PBE0-D3(BJ)/SMD//B3LYP-D4 run on aqueous cleavage of the Si-O bond of SiF3-OAs(OH)2 (a cluster model of arsenic-doped oxide) by water (helped by H3PO4), 3 added explicit waters, c(etchant) = 1 mol/L, along the associative path (remark: this method missed its lab check; in ωB97M-V/SMD it lies below a neighboring minimum, so is no barrier from that side) finished: free energy of the Si–O bond-breaking transition state TS4 relative to the isolated reactants at 25 °C = 27.0 kJ/mol